formula; space group; system; functional; remark; volume per atom [Å3/atom]
Na2AlNiO4; P2/m; at a pressure of 6 GPa; MACE-MPA-0+D3(BJ) (machine-learned potential); not the ground state; 9.2